Simulation summary

WC predicts that SrScCuTe3 (space group Cmcm) (remark: doubtful: it includes the strain energy of another functional's geometry) has an energy of formation of -1.14 eV per atom. GGA-PBEsol gives a Be dopant on a Sn site in A15 Ta3Sn (1 in every 8 substituted) a density of states within about 0.4 eV of the Fermi level of 1.026 states/eV per atom.